First-principles data

crystal; symmetry; system; method; remark; result
AsGa3NSb; Imm2; (100) facet, thickness t = 5.6 Å; r2SCAN meta-GGA; -; electron affinity 4.58 eV
L12 ZrAl3; Pm-3m; V substituting for Zr, 1 in 8; r2SCAN meta-GGA; -; density of states within about 0.4 eV of the Fermi level 0.452 states/eV per atom
As2Ta; I4/mmm; (110) facet, thickness t = 9.6 Å; r2SCAN meta-GGA; -; "mean distance to the nearest neighbour 2.635 Å; distance between the film's outermost nuclei 7.490 Å; shortest distance between two atoms 2.548 Å"
BaO12Sr3Zr4; Pm; Sn incorporated on the Zr sublattice (site 1 of 2), substituted fraction x = 1/8; r2SCAN+D3(BJ)-ATM; doubtful: it includes the strain energy of another functional's geometry; substitution energy 5.37 eV
Al7CoNi3Rh3; P1; neutral Ni vacancy defect (next to 8 Al, 2 Co and 4 Rh), 28-atom cell, chemical potentials of the pure elements; HSE06 hybrid DFT; doubtful: it includes the strain energy of another functional's geometry; formation energy 1.01 eV
AsSc2Te; P63/mmc; -; PET-MAD-S 1.6 (machine-learned potential); -; volume 22.9 Å³ per atom
SrLaGe4; I-4m2; neutral Sr vacancy, 30-atom cell; HSE06 hybrid DFT; -; density of states within about 0.4 eV of the Fermi level 0.261 states/eV per atom
NbTiV4; F-43m; W incorporated on the Nb sublattice, substituted fraction x = 1/4; DFT (PBEsol); -; substitution energy -0.24 eV
As2Te2TiZr; Imm2; (100) facet, thickness t = 7.2 Å; r2SCAN meta-GGA; -; density of states within about 0.2 eV of the Fermi level 0.482 states/eV per atom
Co4CuSe8; F-43m; -; MACE-MPA-0 (machine-learned potential); -; volume 19.6 Å³ per atom
CoNi3Sc4; P4/mmm; (110) facet, thickness t = 6.6 Å; r2SCAN meta-GGA; -; "density of states within about 0.2 eV of the Fermi level 0.612 states/eV per atom; spin polarisation near the Fermi level 0.23 %; largest spin moment on one atom 1.458 μB"
OTi6; Cmmm; (010) facet, thickness t = 8.1 Å; WC; -; computed band gap 0.00 eV
HgMgP4Sn2; I-4; -; HISS; -; "computed widest gap near the Fermi level 1.796 eV; computed gap between filled and empty levels 1.796 eV"
AuCrF6; R-3; neutral Cr vacancy defect, supercell of 32 atoms; r2SCAN meta-GGA; -; "mean outward shift of the defect site's first shell of neighbours 0.325 Å; largest shift of a host atom 0.336 Å"
Au2InMg7; I4/mmm; neutral Mg vacancy defect (2-fold site), 50-atom cell, chemical potentials of the pure elements; AM05; doubtful: it includes the strain energy of another functional's geometry; formation energy 1.24 eV
Hf2Fe3Sn; P63/mmc; (10-10) surface, 13.1 Å film; HSE06 hybrid DFT; doubtful: it includes the strain energy of another functional's geometry; surface energy 2.17 J/m²
Hf2ZrSnSeS7; P1; -; r2SCAN+rVV10; -; "density 5.115 g/cm³; mean distance to the nearest neighbour 2.546 Å; lattice constant a 7.335 Å; lattice constant b 7.343 Å; lattice constant c 7.381 Å; mean distance from Se to its 3 nearest neighbours 2.692 Å"
GaMg4Pt2Si; P-6m2; (11-20) facet, thickness t = 6.5 Å; r2SCAN meta-GGA; -; work function 4.11 eV
Al2S3; -; Sn incorporated on the Al sublattice (6-fold site) in a sheet, substituted fraction x = 1/8; DFT (PBEsol); -; work function 5.00 eV
LaYBi; P4/nmm; -; DFT-LDA; -; computed band gap 0.00 eV
CrFeNbTa; P4mm; -; HISS; -; net magnetic moment 0.32 μB per atom
CdKNaS4Sn; I-4; -; r2SCAN+rVV10; doubtful: it relaxed to a cell whose proportions differ from the given one's by over 8%; formation energy -1.06 eV per atom
CuMoTi2; Fm-3m; -; HSE06 hybrid DFT; doubtful: it includes the strain energy of another functional's geometry; formation energy -0.06 eV per atom
MgSc2SiSn; Pmc21; -; LAK; -; "density of states within about 0.4 eV of the Fermi level 0.389 states/eV per atom; energy of mixing from MgSc2Sn2 and MgSc2Si2 in the P4/mbm structure 45.22 meV/atom"
CaF3Rb; P4/mbm; (100) facet, thickness t = 12.5 Å; DFT-LDA; -; surface energy 0.71 J/m²
Co3CuNi2S8; R3m; Cd incorporated on the Ni sublattice (4-fold site), substituted fraction x = 1/4; PET-OMat-S (machine-learned potential); -; substitution energy 0.48 eV
CoLa2NiO5; P-1; -; HSE06 hybrid DFT; -; "density 6.818 g/cm³; mean distance to the nearest neighbour 1.994 Å; lattice constant a 5.563 Å; lattice constant b 5.574 Å; lattice constant c 7.513 Å; mean distance from Ni to its 4 nearest neighbours 1.949 Å"
rock-salt PbPo; -; neutral O interstitial defect, supercell of 32 atoms; r2SCAN+rVV10; -; "computed widest gap near the Fermi level 0.766 eV; computed gap between filled and empty levels 0.000 eV"
Ga2SiTe; I-42d; As incorporated on the Si sublattice, substituted fraction x = 1/8; MACE-MPA-0 (machine-learned potential); -; substitution energy -0.84 eV
Be2GeP4Sn; I-4; (100) facet, thickness t = 5.3 Å; vdW-DF2; doubtful: the cells may differ in a second way, such as a distortion that only some of them made, so their differences needn't come from the stated change; electron affinity 4.80 eV
C8Si5Ta3; Pm; neutral Si vacancy defect (site 4 of 5), supercell of 32 atoms; r2SCAN meta-GGA; -; density of states within about 0.4 eV of the Fermi level 0.225 states/eV per atom
Y4Ag3Zn; P4/mmm; (110) surface, 5.0 Å film; r2SCAN meta-GGA; -; work function 3.32 eV